First-principles data

α-alumina, V_O–La_Al complex, charge -1, spin 1/2, about C1 symmetry, nucleus: Al with 5 O at 1.87 to 2.06 Å, 2.96 Å from the atom with the most spin
functional: HSE06 hybrid DFT
e²qQ/h of ²⁷Al: -9.32 MHz
asymmetry of the EFG tensor: 0.16
spin density integrated over the atom's Voronoi cell: 0.009 electrons
s contribution to the site's PAW-sphere spin magnetisation: -0.005 electrons
site-projected net spin of p character (PAW sphere): -0.003 electrons
d-orbital spin population in the atom's PAW sphere: 0.002 electrons

aluminum nitride, N_i–B_Al complex, charge 0, spin 1/2, about Cs symmetry, nucleus: Al with 4 N at 1.88 to 1.91 Å, 4.21 Å from the atom with the most spin, mean of 2 alike
functional: r2SCAN on HSE06 geometries
e²qQ/h of ²⁷Al: 1.64 MHz
spin density integrated over the atom's Voronoi cell: 0.003 electrons